First-principles data

monoclinic ordered Mg0.5Zn0.5O in Pm, N_{O} defect (site 2 of 6), site fraction 1/16
functional: DFT-PBEsol
theoretical occupied-unoccupied gap: 0.273 eV